At the r2SCAN+rVV10 level, Ba4LaSe5 (I4/mmm) shows a worst-axis resistivity scaling figure of merit ρ0 × λ of 192 ×10⁻¹⁶ Ω m².
At the DFT-r2SCAN level, tetragonal ordered SrMg₀.₅Zn₁.₅Ga₂ (P-4m2) shows a worst-axis resistivity scaling figure of merit ρ0 × λ of 15.9 ×10⁻¹⁶ Ω m².
At the r2SCAN+rVV10 level, orthorhombic lanthanum thorium arsenide LaTh₃As₄ (Cmmm) shows a worst-axis resistivity scaling figure of merit ρ0 × λ of 16.5 ×10⁻¹⁶ Ω m².
According to DFT-r2SCAN, tetragonal scandium rhenium silicide Sc₂ReSi₂ (P4/mbm) has a worst-axis resistivity scaling figure of merit ρ0 × λ of 20.1 ×10⁻¹⁶ Ω m².
At the DFT-r2SCAN level, orthorhombic cobalt boride CoB (Pnma) shows a worst-axis resistivity scaling figure of merit ρ0 × λ of 146 ×10⁻¹⁶ Ω m².
According to DFT-r2SCAN, Mg5Pt2Ag (Pbam) has a worst-axis resistivity scaling figure of merit ρ0 × λ of 14.7 ×10⁻¹⁶ Ω m².
According to DFT-r2SCAN, orthorhombic aluminum zirconium nitride AlZr₆N₄ (Cmcm) has a worst-axis resistivity scaling figure of merit ρ0 × λ of 38.5 ×10⁻¹⁶ Ω m².
According to DFT-r2SCAN, tetragonal calcium titanium platinum phosphide Ca₂TiPt₇P₃ (I-4m2) has a worst-axis resistivity scaling figure of merit ρ0 × λ of 63.4 ×10⁻¹⁶ Ω m².
At the DFT-r2SCAN level, tetragonal intermetallic V₃WRu₂ (P4/mmm) shows a worst-axis resistivity scaling figure of merit ρ0 × λ of 17.2 ×10⁻¹⁶ Ω m² and a transport spin polarisation of 1 %.
According to DFT-r2SCAN, orthorhombic lutetium technetium germanide LuTc₄Ge₂ (Cmmm) has a worst-axis resistivity scaling figure of merit ρ0 × λ of 33.7 ×10⁻¹⁶ Ω m².
According to DFT-r2SCAN, monoclinic intermetallic Ta₄Sn (C2/m) has a worst-axis resistivity scaling figure of merit ρ0 × λ of 23.9 ×10⁻¹⁶ Ω m².
At the DFT-r2SCAN level, CaNi3AgB (P6/mmm) shows a worst-axis resistivity scaling figure of merit ρ0 × λ of 28.7 ×10⁻¹⁶ Ω m².
According to DFT-r2SCAN, rhombohedral intermetallic Sr₂Rh₃Ir (R-3m) has a worst-axis resistivity scaling figure of merit ρ0 × λ of 14.1 ×10⁻¹⁶ Ω m² and a transport spin polarisation of 26 %.
According to DFT-r2SCAN, monoclinic sodium cerium rhodium selenide Na₃CeRh₂Se₆ (C2/m) has a worst-axis resistivity scaling figure of merit ρ0 × λ of 305 ×10⁻¹⁶ Ω m² and a transport spin polarisation of 75 %.
According to DFT-r2SCAN, MgZn2-type KPb₂ has a worst-axis resistivity scaling figure of merit ρ0 × λ of 22.5 ×10⁻¹⁶ Ω m².
At the DFT-r2SCAN level, rhombohedral ordered Sr₀.₅Ca₀.₅Au₂Sn (R-3m) shows a worst-axis resistivity scaling figure of merit ρ0 × λ of 22.3 ×10⁻¹⁶ Ω m².